Simulation summary

Ag$_{2}$Cl$_{6}$Re (#148), atomically thin sheet, 2 layers
functional: rev-vdW-DF2
electron affinity: 5.68 eV

GaInS$_{3}$ (11$\bar{2}$0) (#161), 6.4 Å film
functional: r²SCAN
electron affinity: 4.90 eV

ordered Ge$_{0.5}$Si$_{0.5}$O$_{2}$ (100) (#31), 5.6 Å film
functional: HSE06@PBE
electron affinity: 4.80 eV

ordered Mg$_{0.2}$Hg$_{0.8}$Te (100) (#119), 6.9 Å film
functional: GGA-PBEsol
electron affinity: 4.15 eV